{"formula": "Mg4SeO3", "sg": "Pm-3m", "xc": "RPA@r2SCAN", "remark": "doubtful: the cell and its end members may not have kept one structure", "ΔE_mix vs. Fm-3m MgO and Fm-3m MgSe [meV atom⁻¹]": 550.7}